Calculated properties

## MnGaGe in P4/nmm, #129
r²SCAN results
average energy of a set of vacancies: 0.92 eV

## V-phase Ti₄Ni₄Si₇
r²SCAN results
average energy of a set of vacancies: 1.11 eV

## Mg₂CuZn in Cmcm, #63
r²SCAN results
average energy of a set of vacancies: 0.99 eV

## Mn6Fe7 in R-3m
r²SCAN results
average energy of a set of vacancies: 1.72 eV

## Fe13Si3 in Pm-3m
r²SCAN results
average energy of a set of vacancies: 1.19 eV

## MnFe4Ga in P-1
r²SCAN results
average energy of a set of vacancies: 1.48 eV

## Ta₄Fe₃ in P6/mmm, #191
r²SCAN+rVV10 results
average energy of a set of vacancies: 2.93 eV

## PdAl2 in Fm-3m
r²SCAN results
average energy of a set of vacancies: 1.71 eV

## ordered ZrSn₀.₅Si₁.₅ in C222₁, #20
r²SCAN results
average energy of a set of vacancies: 1.95 eV

## Sc₃Ni₄Ge₄ in Immm, #71
r²SCAN results
average energy of a set of vacancies: 1.67 eV

## Co2VGa in Fm-3m
r²SCAN results
average energy of a set of vacancies: 1.93 eV

## CaCuGe₂ in Cmcm, #63
r²SCAN results
average energy of a set of vacancies: 1.02 eV

## SrIr₂Al₉ in I4₁/amd, #141
r²SCAN results
average energy of a set of vacancies: 0.73 eV

## Hf8GeSi7 in P-1
r²SCAN results
average energy of a set of vacancies: 1.98 eV

## Ca₂MgAg₃ in P6₃/mmc, #194
r²SCAN results
average energy of a set of vacancies: 0.87 eV

## SmMg₂Si₂ in P4/mmm, #123
r²SCAN results
average energy of a set of vacancies: 1.22 eV